Al diffusion in bulk Ru by r²SCAN (remark: this method missed its lab check) → substitutional Al energy relative to the most stable Al site there 0.00 eV, energy of the Al_Ru–V_Ru pair relative to the most stable Al state there 2.63 eV